Task: estimate the sX-LDA result for a 2D form of monoclinic Hf2SnS4Se2 [No. 8] (1 layer).
Answer: calculated VBM–CBM gap 1.13 eV

Q: What does DFT-HSE06 give for the tetragonal TaPd5Al4(101) surface [No. 123] (11.6 Å film)?
A: The calculated VBM–CBM gap is 0.00 eV.

Q: What does HSE06+D3 give for a sheet of Ti2SnPtSe8 [C2/m] (1 layer)?
A: The calculated VBM–CBM gap is 0.64 eV.

Q: What does DFT-PBEsol give for Cd2Zn3Hg3S2Te6 [C2]?
A: The calculated VBM–CBM gap is 0.15 eV.

Experimentally, bulk AuGa (B31) has a band gap of 0 eV (a metal, no gap).
Task: estimate the DFT-HSE06 result for the hexagonal AuGa(11-20) surface [No. 194] (7.7 Å film).
Answer: calculated VBM–CBM gap 0.00 eV

Q: What does PBEsol+U give for the (001) surface of Y6NiBr10 [P-1] (8.3 Å film)?
A: The calculated VBM–CBM gap is 0.49 eV.

Task: estimate the HSE03 result for the rhombohedral Y4CuZn2Ga(11-20) surface [No. 166] (4.9 Å film).
Answer: calculated VBM–CBM gap 0.00 eV

Task: estimate the DFT-HSE06 result for Ba2La4As3N2 [I4/mmm].
Answer: calculated VBM–CBM gap 0.00 eV

Q: What does HSE12s give for the orthorhombic Ti2ZnAl3(100) surface [No. 65] (7.7 Å film)?
A: The calculated VBM–CBM gap is 0.00 eV.

Q: What does TASK give for the monoclinic Li4SeO5(001) surface [No. 15] (7.8 Å film)?
A: The calculated VBM–CBM gap is 4.57 eV.

When LaRhSi (P213) is measured, the band gap is 0 eV (cubic, a metal, no gap).
Task: estimate the DFT-r2SCAN result for cubic LaRhSi [No. 198].
Answer: calculated VBM–CBM gap 0.00 eV

Task: estimate the optPBE-vdW result for HfNi3Zn2 [P-3m1].
Answer: calculated VBM–CBM gap 0.00 eV

Q: What does sX-LDA give for a (001)-oriented film of RbAgS3 (about 10 Å thick (on the ordered crystal's own axes), with O for the outermost S)?
A: The calculated VBM–CBM gap is 1.63 eV.

Q: What does DFT-r2SCAN give for the hexagonal CsIrS2(11-20) surface [No. 194] (9.4 Å film)?
A: The calculated VBM–CBM gap is 0.65 eV.

Q: What does DFT-HSE06 give for NiCu3Al3 [R3m]?
A: The calculated VBM–CBM gap is 0.00 eV.

Q: What does PBE0@PBE give for the (010) surface of Al3PAs2 [Imm2] (6.0 Å film)?
A: The calculated VBM–CBM gap is 1.84 eV.